DFT results

Task: estimate the r2SCAN+D4 result for orthorhombic bismuth oxyfluoride (space group Pnma).
Answer: ρ 8.48 g cm⁻³ and ΔE vs. competing phases 55 meV per atom
When BiOF (E0_1 type, P4/nmm) is measured, the density is 9.1 g/cm³.

Task: estimate the r2SCAN+rVV10 result for trigonal Nb4Sn2C3 (space group P-3m1).
Answer: ρ 8.20 g cm⁻³, energy of cohesion 6.85 eV/atom and density of states at the Fermi level 0.367 per eV per atom

Q: What does r²SCAN give for Fe2P-type Pt2Ge?
A: The ρ is 16.55 g cm⁻³, the ΔE vs. competing phases is 68 meV per atom, the energy of cohesion is 5.44 eV/atom and the density of states at the Fermi level is 0.19 per eV per atom.

Q: What does r2SCAN+U give for BaMo(PO4)2 (space group C2/m)?
A: The ρ is 4.13 g cm⁻³ and the ΔE vs. competing phases is -19 meV per atom.

Task: estimate the r²SCAN result for LaRhO3 (space group Pnma).
Answer: ρ 7.68 g cm⁻³, ΔE vs. competing phases -70 meV per atom and energy of cohesion 5.97 eV/atom
As measured, LaRhO3 (Pnma) has a density of 7.866 g/cm³ (perovskite, from unit-cell volume).

Q: What does r²SCAN give for tetragonal TaPd12Tl3 (space group P4/mmm)?
A: The ρ is 13.24 g cm⁻³, the ΔE vs. competing phases is 4 meV per atom, the energy of cohesion is 4.29 eV/atom and the density of states at the Fermi level is 0.32 per eV per atom.

Task: estimate the GGA-PBEsol result for monoclinic NaPd3AsP5 (space group P2_1/c).
Answer: ρ 5.55 g cm⁻³

Q: What does r²SCAN give for NiGeO3 (space group R-3)?
A: The ρ is 6.21 g cm⁻³, the ΔE vs. competing phases is 28 meV per atom and the energy of cohesion is 4.98 eV/atom.

Q: What does r2SCAN+rVV10 give for CsYSe2 (space group R-3m)?
A: The ρ is 4.93 g cm⁻³, the ΔE vs. competing phases is -88 meV per atom and the energy of cohesion is 4.68 eV/atom.

Task: estimate the r²SCAN result for monoclinic BiAsO3 (space group P2_1/c).
Answer: ρ 6.50 g cm⁻³ and energy of cohesion 4.05 eV/atom

Q: What does r²SCAN give for bridgmanite (magnesium metasilicate) (space group Pnma)?
A: The ρ is 4.10 g cm⁻³, the ΔE vs. competing phases is 201 meV per atom and the energy of cohesion is 5.85 eV/atom.
In experiments on it, the density is 4.1 g/cm³ (perovskite, 298 K, magnesium end-member).

Task: estimate the r²SCAN result for tetragonal CsTi6Ru8Os8Al8As2 (space group P4/mmm).
Answer: ρ 9.99 g cm⁻³, ΔE vs. competing phases 46 meV per atom, energy of cohesion 6.06 eV/atom and density of states at the Fermi level 0.62 per eV per atom

Q: What does r2SCAN+rVV10 give for HgZnBr4 (space group I-4)?
A: The ρ is 5.28 g cm⁻³, the ΔE vs. competing phases is 23 meV per atom and the energy of cohesion is 2.12 eV/atom.

Q: What does r²SCAN give for rhombohedral SrBiAlTiO6 (space group R3)?
A: The ρ is 6.62 g cm⁻³ and the energy of cohesion is 5.79 eV/atom.

Q: What does r²SCAN give for Ni3Ga2Ge (space group P212121)?
A: The ρ is 8.73 g cm⁻³, the ΔE vs. competing phases is 40 meV per atom, the energy of cohesion is 4.25 eV/atom and the density of states at the Fermi level is 0.31 per eV per atom.

Task: estimate the r²SCAN result for Mn3CoAs4 (space group P-3m1).
Answer: ρ 6.58 g cm⁻³, ΔE vs. competing phases 5 meV per atom, energy of cohesion 3.62 eV/atom and density of states at the Fermi level 0.37 per eV per atom

Q: What does r²SCAN give for Hf2N2Te (space group C2/c)?
A: The ρ is 9.07 g cm⁻³, the ΔE vs. competing phases is -44 meV per atom and the energy of cohesion is 6.57 eV/atom.

Q: What does optB88-vdW give for monoclinic Er9Zr2Co2Ni6Bi11 (space group C2)?
A: The ρ is 10.47 g cm⁻³, the ΔE vs. competing phases is 41 meV per atom and the density of states at the Fermi level is 0.09 per eV per atom.

Q: What does r²SCAN give for monoclinic Cu3Ga2IrO6 (space group C2/m)?
A: The ρ is 7.57 g cm⁻³, the ΔE vs. competing phases is 45 meV per atom and the energy of cohesion is 4.67 eV/atom.

Q: What does GGA-PBEsol give for monoclinic zirconium(IV) nitride (space group P2_1/m)?
A: The ρ is 6.31 g cm⁻³, the ΔE vs. competing phases is 61 meV per atom and the density of states at the Fermi level is 0.21 per eV per atom.
In the lab, Zr3N4 (phase not stated) shows a density of 5.9 g/cm³.

Task: estimate the r2SCAN+rVV10 result for monoclinic PdAlTe4 (space group P2/m).
Answer: ρ 6.94 g cm⁻³, ΔE vs. competing phases 46 meV per atom, energy of cohesion 3.38 eV/atom and density of states at the Fermi level 0.35 per eV per atom

Q: What does r²SCAN give for monoclinic Mg2CdZn2S5 (space group Pm)?
A: The ρ is 3.43 g cm⁻³, the ΔE vs. competing phases is 26 meV per atom and the energy of cohesion is 3.42 eV/atom.

Task: estimate the r²SCAN result for hexagonal KZnP (space group P6_3/mmc).
Answer: ρ 3.10 g cm⁻³, ΔE vs. competing phases -106 meV per atom and energy of cohesion 2.50 eV/atom

Q: What does r²SCAN give for orthorhombic Ta4InB4 (space group Immm)?
A: The ρ is 12.67 g cm⁻³, the energy of cohesion is 7.27 eV/atom and the density of states at the Fermi level is 0.256 per eV per atom.